Simulation summary

Formula, Case, Method, Remark, "log10 k (s⁻¹) for barrier crossing from the adsorbed state, 300 °C", "log10 k (s⁻¹) for barrier crossing from the adsorbed state, 400 °C"
α-cristobalite SiO2(101) with 4.9 single silanols per nm², "reaction O-Mg(EtCp)* + O3 → O-Mg(EtCpO3)* (oxidant's insertion; following O-H* + Mg(EtCp)2 → O-Mg(EtCp)* + EtCpH; the grafted Mg is bonded to one O and one OH of the surface), 1.63 nm² cell", transition-state theory on r2SCAN+rVV10, not checked against measurements; one determinant describes ozone poorly, 8.0, 8.5